Simulation summary

With harmonic transition-state theory on optB88-vdW//rev-vdW-DF2, we obtain for the bond scission NH3(a) → NH2(a) + H(a) on Mo(110) with an ethylbenzene adlayer of 1.7 molecules/nm² (1.75 nm² cell, PhEt: ethylbenzene) (remark: the same calculation in rev-vdW-DF2 missed its lab check on clean surfaces' barriers; the search may have missed a lower arrangement of the layer; any barrier to entering the layer is left out) a base-10 logarithm of the reaction probability per incident gas molecule at 300 °C, if not blocked by the layer of -1.2.
Calculations on the reaction Ru(cymene)(chd)* → Ru(cyclo[C(CH(CH3)2)CHCHC(CH2)CHCH])(chd)* + H* on Ru(0001) precovered with 0.6 cymene per nm² (1.59 nm² cell, chd: 1,3-cyclohexadiene, cymene: p-cymene) with harmonic transition-state theory on optB88-vdW//rev-vdW-DF2 (remark: the same calculation in rev-vdW-DF2 missed its lab check on clean surfaces' barriers; any barrier to entering the layer is left out; may be too fast, as any rise to the separated fragments isn't counted) yield a base-10 logarithm of the reaction probability per incident gas molecule at 300 °C, if not blocked by the layer of 0.0.